Simulation summary

* GaCo2Ti (space group Fm-3m, #225), +4.5% isotropic strain within the (001) plane: r2SCAN lowest ω_opt(Γ) (< 0 if imaginary) 192.2 cm-1